Compound; Space group; Case; Functional; Calculated direct gap E_g,dir [eV]; lab value
hexagonal tungsten telluride (WTe2); P-6m2; two-dimensional (2D) nanosheet, 2-layer-thick film; GAM; 1.045; -
tetragonal Ga5As2Sb3 (100); I-4m2; slab thickness = 6.3 Å; HSE; 0.773; -
Ba2SrAl2As4; C2/m; (010) surface, 4.2 Å film; HSE; 1.853; -
rock-salt silver(I) bromide (001); -; slab thickness = 14.2 Å; HSE06@PBE; 3.484; bulk AgBr (phase not stated): smallest direct gap = 4.44 eV (4.2 K, exciton peak plus binding energy, optical absorption)